First-principles data

When CoFe(11-20) (P-6m2, no. 187) (6.2-Å-thick slab) is calculated with PBEsol (remark: doubtful: it includes the strain energy of another functional's geometry), the γ_surf is 4.5 J/m². We ran PW91 on ordered W0.75Mo0.25Si2(010) (Cmmm, no. 65) (7.9-Å-thick slab) (remark: doubtful: it includes the strain energy of another functional's geometry) and found that its γ_surf is 2.3 J/m². When rock-salt caesium chloride(001) (Fm-3m, no. 225) (6.9-Å-thick slab) is calculated with vdW-DF-C09, the γ_surf is 0.2 J/m². We ran PBEsol on the (110) surface of SnP (I4mm) (13.5 Å film) and found that its γ_surf is 0.6 J/m². We ran PET-MAD-S 1.6+D3(BJ) (machine-learned potential) on ordered In0.25Ga0.25Al0.5N(010) (Cm, no. 8) (8.1-Å-thick slab) and found that its γ_surf is 2.1 J/m². When the (110) surface of Sc4AlN5 (C2/m) (8.8 Å film) is calculated with WC (remark: doubtful: it includes the strain energy of another functional's geometry), the γ_surf is 2.9 J/m². When the (110) surface of PtPdZn2 (Cmcm) (10.4 Å film) is calculated with PBEsol, the γ_surf is 1.8 J/m². When rutile magnesium difluoride(001) (13.7-Å-thick slab) is calculated with PET-MAD-S 1.6 (machine-learned potential), the γ_surf is 1.2 J/m². We ran rigid-ion Morse (force field) on the (010) surface of MgZn3O4 (Amm2) (11.7 Å film) (remark: doubtful: the cell's symmetry or starting geometry may have kept it from a lower structure) and found that its γ_surf is 2.8 J/m². We ran SevenNet-0 (machine-learned potential) on a (001)-oriented surface of Ti3O5 (trititanium pentaoxide) (Cmcm, no. 63) (4.9-Å-thick slab) and found that its γ_surf is 0.9 J/m². We ran r2SCAN on the (001) surface of GeSiO4 (P2/c) (7.0 Å film) and found that its γ_surf is 1.8 J/m². When the (10-10) surface of CrMn3Te4 (P-3m1) (7.1 Å film) is calculated with PBE (remark: not the ground state; doubtful: it includes the strain energy of another functional's geometry), the γ_surf is 0.4 J/m². We ran PBEsol on GaAlO3(10-11) (R-3, no. 148) (8.1-Å-thick slab) and found that its γ_surf is 1.9 J/m². When the (11-20) surface of Pb5S4Se (R-3m) (6.4 Å film) is calculated with PBE, the γ_surf is 0.5 J/m². We ran EAM (force field) on FeCo3(110) (Pmmm, no. 47) (6.0-Å-thick slab) and found that its γ_surf is 1.8 J/m². When InAlBAs3(11-20) (P3m1, no. 156) (3.9-Å-thick slab) is calculated with PBE, the γ_surf is 0.3 J/m².